DFT results

Compound	Space group	Case	Functional	Theoretical Eg (direct) [eV]
Cs2InBiBr6	Fm-3m	-1% biaxial strain in the (001) plane	GW (G0W0@r2SCAN)	1.610
TiSSe	I212121	+2% uniaxial strain along [010]	GW (G0W0@PBE)	2.667
NaLaTi2O6	P4/mmm	-	r2SCANh	3.481
orthorhombic CdLuCsS3	Cmcm	-	HSE06@PBE	3.694